Simulation summary

With PBE, we obtain for Br substituting for Te in Te [P3121] (1 in 27) a ΔE_sub of -0.1 eV.
With MACE-MPA-0 (machine-learned potential), we obtain for AgCoCu(110) surface [#107] (5.5 Å thick layer) a surface energy per unit area of 1.2 J/m².
Calculations on zincblende CdSe(110) surface (10.8 Å thick layer) with PBE0@PBE yield an electron affinity (EA) of 3.8 eV. When CdSe (P63mc) is measured, the electron affinity is 4.95 eV (approximate value).
Calculations on CrNbS2Se2 [P2/m] with rev-vdW-DF2 yield a density of states within about 0.2 eV of the Fermi energy of 0.439 states/eV per atom, a spin polarization ratio near the Fermi energy of 17.19 % and a max. atomic spin moment ms of 2.397 μ_B.
Calculations on thortveitite-type Mn₂O₇V₂(110) surface (5.1 Å thick layer) with PBE+U (remark: doubtful: it includes the strain energy of another functional's geometry) yield a surface energy per unit area of 0.5 J/m².
With HSE06@PBE, we obtain for ordered Na₀.₅Li₀.₅Cl [#166] a computed band gap of 6.9 eV.
With RPBE, we obtain for neutral interstitial antimony (Sbᵢ) in ordered Ga₀.₂Al₀.₈Sb [#44] (relative to the pure elements, supercell of 30 atoms) (remark: doubtful: it includes the strain energy of another functional's geometry) a ΔEf of 3.7 eV.
Calculations on a 2D sheet of ordered Sb₂Se₂.₅S₀.₅ with PBEsol yield a mean nearest-neighbour distance of 2.608 Å, a thickness between the outermost atoms of 6.862 Å, a unit cell dimension a of 3.913 Å, a cell parameter along the b axis of 14.11 Å, an average S nearest-neighbor distance of 2.494 Å and an average Se nearest-neighbor distance of 2.643 Å.